First-principles data

Q: What does DFT-LDA give for a (0001)-oriented surface of 4H-elemental silver (11.8 Å film)?
A: The near-Fermi-level density of states (DOS, window half-width ≈ 0.2 eV) is 0.284 states/eV per atom.

Task: estimate the DFT (PBE) result for ZnSnAs2 (P3m1).
Answer: softest optical mode frequency at q = 0 (negative if unstable) 40.98 cm-1